DFT results

Ag2Al2SeS3 (space group C2) by r²SCAN+rVV10, without spin-orbit coupling, at 300 K → electron density-of-states effective mass 0.23 m₀, valence-band DOS effective mass 4.54 m₀
TbAgSe2 (space group I41md) by r²SCAN → electron density-of-states effective mass 0.23 m₀, valence-band DOS effective mass 1.69 m₀, minimum interband spacing to the next-higher band over near-edge electron states 0.17 eV, lightest principal electron mass 0.15 m₀, electron effective mass in the heaviest direction 0.30 m₀, energy separation between the CBM and the opposite-spin conduction band edge 0.00 eV
Ga4K2O7 (space group P2_1/c, monoclinic) by r²SCAN+rVV10 → electron density-of-states effective mass 0.35 m₀, valence-band DOS effective mass 11.50 m₀, minimum interband spacing to the next-higher band over near-edge electron states 1.07 eV, lightest principal electron mass 0.33 m₀, electron effective mass in the heaviest direction 0.40 m₀, energy separation between the CBM and the opposite-spin conduction band edge 0.00 eV
MoNbO4 (space group Cmmm, orthorhombic) by r²SCAN+U+rVV10, without spin-orbit coupling, at 300 K → electron density-of-states effective mass 1.06 m₀, valence-band DOS effective mass 3.42 m₀
calcite-type GaBO3 (space group R-3c) by r²SCAN+rVV10 → electron density-of-states effective mass 0.67 m₀, valence-band DOS effective mass 9.45 m₀, minimum interband spacing to the next-higher band over near-edge electron states 2.07 eV, lightest principal electron mass 0.45 m₀, electron effective mass in the heaviest direction 1.60 m₀, energy separation between the CBM and the opposite-spin conduction band edge 0.00 eV
Cs2SiS3 (space group C2/m) by r²SCAN → electron density-of-states effective mass 1.85 m₀, valence-band DOS effective mass 11.18 m₀, minimum interband spacing to the next-higher band over near-edge electron states 0.40 eV, lightest principal electron mass 0.81 m₀, electron effective mass in the heaviest direction 2.82 m₀, energy separation between the CBM and the opposite-spin conduction band edge 0.00 eV
Al3CuAs2Se2 (space group P-4m2, tetragonal) by r²SCAN+rVV10 → electron density-of-states effective mass 1.14 m₀, valence-band DOS effective mass 2.39 m₀, minimum interband spacing to the next-higher band over near-edge electron states 0.00 eV, lightest principal electron mass 0.32 m₀, electron effective mass in the heaviest direction 1.85 m₀, energy separation between the CBM and the opposite-spin conduction band edge 0.00 eV
ZnYAsO (space group P4/nmm, tetragonal) by r²SCAN+rVV10 → electron density-of-states effective mass 1.12 m₀, valence-band DOS effective mass 2.72 m₀, minimum interband spacing to the next-higher band over near-edge electron states 0.00 eV, lightest principal electron mass 0.39 m₀, electron effective mass in the heaviest direction 1.08 m₀, energy separation between the CBM and the opposite-spin conduction band edge 0.00 eV
Ga2HgS2 (space group R-3m, rhombohedral) by r²SCAN → electron density-of-states effective mass 0.75 m₀, valence-band DOS effective mass 3.11 m₀, averaged hole mass from the r2SCAN meta-GGA 0.97 m₀, minimum interband spacing to the next-higher band over near-edge electron states 0.28 eV, lightest principal electron mass 0.26 m₀, electron effective mass in the heaviest direction 0.44 m₀
ZnCd4S5 (space group R3m, rhombohedral) by r²SCAN → electron density-of-states effective mass 0.17 m₀, valence-band DOS effective mass 1.88 m₀, minimum interband spacing to the next-higher band over near-edge electron states 0.99 eV, lightest principal electron mass 0.17 m₀, electron effective mass in the heaviest direction 0.17 m₀, energy separation between the CBM and the opposite-spin conduction band edge 0.00 eV
AlGaBaSe4 (space group P4/nbm, tetragonal) by r²SCAN+rVV10, without spin-orbit coupling, at 300 K → electron density-of-states effective mass 0.35 m₀, valence-band DOS effective mass 2.93 m₀
SnGa4Sb2Se (space group I-42m, tetragonal) by r²SCAN+rVV10 → electron density-of-states effective mass 0.04 m₀, valence-band DOS effective mass 0.47 m₀, minimum interband spacing to the next-higher band over near-edge electron states 0.64 eV, lightest principal electron mass 0.04 m₀, electron effective mass in the heaviest direction 0.05 m₀, energy separation between the CBM and the opposite-spin conduction band edge 0.00 eV
ZnMgSe2 (space group P-4m2, tetragonal) by r²SCAN+rVV10, without spin-orbit coupling, at 300 K → electron density-of-states effective mass 0.17 m₀, valence-band DOS effective mass 2.63 m₀
Cd4TeSe3 (space group Pmm2) by r²SCAN+rVV10, without spin-orbit coupling, at 300 K → electron density-of-states effective mass 0.09 m₀, valence-band DOS effective mass 1.34 m₀
Dy3NTe3 (space group P2_1/c, monoclinic) by r²SCAN+rVV10 → electron density-of-states effective mass 1.60 m₀, valence-band DOS effective mass 0.52 m₀, minimum interband spacing to the next-higher band over near-edge electron states 0.08 eV, lightest principal electron mass 0.69 m₀, electron effective mass in the heaviest direction 1.56 m₀, energy separation between the CBM and the opposite-spin conduction band edge 0.00 eV
ilmenite-type zinc metastannate (space group R-3, rhombohedral) by r²SCAN → electron density-of-states effective mass 0.22 m₀, valence-band DOS effective mass 11.87 m₀, minimum interband spacing to the next-higher band over near-edge electron states 3.93 eV, lightest principal electron mass 0.22 m₀, electron effective mass in the heaviest direction 0.23 m₀, energy separation between the CBM and the opposite-spin conduction band edge 0.00 eV
AlAg2BS4 (space group I-4, tetragonal) by r²SCAN+rVV10, without spin-orbit coupling, at 300 K → electron density-of-states effective mass 0.30 m₀, valence-band DOS effective mass 2.68 m₀
GaZn2CuSe4 (space group I-4, tetragonal) by a calculation of effective masses (r²SCAN on HSE06's structure, without spin-orbit coupling) → electron density-of-states effective mass 0.11 m₀, valence-band DOS effective mass 1.89 m₀, ⟨mh*⟩ 0.84 m₀, minimum interband spacing to the next-higher band over near-edge electron states 1.60 eV, lightest principal electron mass 0.11 m₀, electron effective mass in the heaviest direction 0.11 m₀
Nd2PbSi2S8 (space group Cc, monoclinic) by r²SCAN → electron density-of-states effective mass 0.97 m₀, valence-band DOS effective mass 4.42 m₀, minimum interband spacing to the next-higher band over near-edge electron states 0.13 eV, lightest principal electron mass 0.50 m₀, electron effective mass in the heaviest direction 2.53 m₀, energy separation between the CBM and the opposite-spin conduction band edge 0.00 eV
Ti4SrBa3O12 (space group I4mm, tetragonal) by r²SCAN+rVV10 → electron density-of-states effective mass 1.24 m₀, valence-band DOS effective mass 2.96 m₀, minimum interband spacing to the next-higher band over near-edge electron states 0.22 eV, lightest principal electron mass 0.47 m₀, electron effective mass in the heaviest direction 10.64 m₀, energy separation between the CBM and the opposite-spin conduction band edge 0.00 eV
GaSr2SbO6 (space group C2/m, monoclinic) by r²SCAN+rVV10 → electron density-of-states effective mass 0.32 m₀, valence-band DOS effective mass 5.33 m₀, minimum interband spacing to the next-higher band over near-edge electron states 3.98 eV, lightest principal electron mass 0.29 m₀, electron effective mass in the heaviest direction 0.34 m₀, energy separation between the CBM and the opposite-spin conduction band edge 0.00 eV
CdMgPbO4 (space group P4_122, tetragonal) by r²SCAN+rVV10 → electron density-of-states effective mass 0.22 m₀, valence-band DOS effective mass 3.99 m₀, minimum interband spacing to the next-higher band over near-edge electron states 1.85 eV, lightest principal electron mass 0.23 m₀, electron effective mass in the heaviest direction 0.24 m₀, energy separation between the CBM and the opposite-spin conduction band edge 0.00 eV
Ga2Si2O7 (space group P2_1/c, monoclinic) by r²SCAN+rVV10 → electron density-of-states effective mass 0.40 m₀, valence-band DOS effective mass 16.26 m₀, minimum interband spacing to the next-higher band over near-edge electron states 1.84 eV, lightest principal electron mass 0.39 m₀, electron effective mass in the heaviest direction 0.44 m₀, energy separation between the CBM and the opposite-spin conduction band edge 0.00 eV
InZn2AgTe4 (space group I-42m, tetragonal) by r²SCAN+rVV10, without spin-orbit coupling, at 300 K → electron density-of-states effective mass 0.10 m₀, valence-band DOS effective mass 1.08 m₀
cation-ordered wurtzite WZn3N4 by r²SCAN → electron density-of-states effective mass 1.39 m₀, valence-band DOS effective mass 1.46 m₀, minimum interband spacing to the next-higher band over near-edge electron states 0.00 eV, lightest principal electron mass 1.00 m₀, electron effective mass in the heaviest direction 1.46 m₀, energy separation between the CBM and the opposite-spin conduction band edge 0.00 eV
BiGdTe3 (space group R3m, rhombohedral) by r²SCAN+rVV10 → electron density-of-states effective mass 1.28 m₀, valence-band DOS effective mass 0.73 m₀, minimum interband spacing to the next-higher band over near-edge electron states 0.18 eV, lightest principal electron mass 0.82 m₀, electron effective mass in the heaviest direction 1.11 m₀, energy separation between the CBM and the opposite-spin conduction band edge 0.02 eV
GaInAg2O4 (space group P2/m, monoclinic) by r²SCAN → electron density-of-states effective mass 0.34 m₀, valence-band DOS effective mass 1.36 m₀, minimum interband spacing to the next-higher band over near-edge electron states 2.54 eV, lightest principal electron mass 0.26 m₀, electron effective mass in the heaviest direction 0.40 m₀, energy separation between the CBM and the opposite-spin conduction band edge 0.00 eV
α-sodium molybdate by r²SCAN+rVV10 → electron density-of-states effective mass 17.44 m₀, valence-band DOS effective mass 21.51 m₀, minimum interband spacing to the next-higher band over near-edge electron states 0.00 eV, lightest principal electron mass 7.59 m₀, electron effective mass in the heaviest direction 7.59 m₀, energy separation between the CBM and the opposite-spin conduction band edge 0.00 eV
Sc2Sr3O6 (space group I4/mmm, tetragonal) by r²SCAN+rVV10 → electron density-of-states effective mass 2.41 m₀, valence-band DOS effective mass 2.42 m₀, minimum interband spacing to the next-higher band over near-edge electron states 2.35 eV, lightest principal electron mass 0.88 m₀, energy separation between the CBM and the opposite-spin conduction band edge 0.00 eV, splitting between the lowest and next conduction bands at the conduction band minimum 2.48 eV
rubidium hexafluorosilicate (Rb2SiF6) (space group Fm-3m, cubic) by r²SCAN+rVV10 → electron density-of-states effective mass 0.53 m₀, valence-band DOS effective mass 33.12 m₀, minimum interband spacing to the next-higher band over near-edge electron states 2.31 eV, lightest principal electron mass 0.54 m₀, electron effective mass in the heaviest direction 0.54 m₀, energy separation between the CBM and the opposite-spin conduction band edge 0.00 eV
BeZn2O3 (space group Cmc2_1, orthorhombic) by r²SCAN+rVV10 → electron density-of-states effective mass 0.33 m₀, valence-band DOS effective mass 2.15 m₀, minimum interband spacing to the next-higher band over near-edge electron states 4.04 eV, lightest principal electron mass 0.32 m₀, electron effective mass in the heaviest direction 0.35 m₀, energy separation between the CBM and the opposite-spin conduction band edge 0.00 eV
BiMg2O6As (space group Cmcm, orthorhombic) by r²SCAN+rVV10 → electron density-of-states effective mass 2.14 m₀, valence-band DOS effective mass 7.16 m₀, minimum interband spacing to the next-higher band over near-edge electron states 0.96 eV, lightest principal electron mass 0.44 m₀, electron effective mass in the heaviest direction 32.6 m₀, energy separation between the CBM and the opposite-spin conduction band edge 0.00 eV